First-principles data

spinel MnS4Sc2 by r2SCAN+rVV10 → ΔH_f -1.91 eV/atom
La2CuZn5 (Amm2) by DFT (PBE) → bulk modulus B_0 63 GPa